DFT results

Compound, Space group, System, Theory, Result
GaSc6Zn, Amm2, -, PBEsol, DOS within ~0.4 eV of E_F 1.356 states/eV per atom
HfZn8Zr3, P3m1, "neutral antisite zirconium on the zinc sublattice (site 1 of 4), 36-atom cell", r²SCAN, mean outward displacement of first-shell atoms from the defect site 0.119 Å; max. displacement of host atoms 0.131 Å